Computed values

Pt2NiGe2 [Amm2, orthorhombic], at a pressure of 5 GPa | GGA-PBE | a-axis lattice constant 7.512 Å | b lattice parameter 3.393 Å | lattice parameter c 11.84 Å | D_calc 13.08 g/cm3 | ⟨d_NN⟩ 2.477 Å | shortest Ge–X distance (X in the first shell) 2.432 Å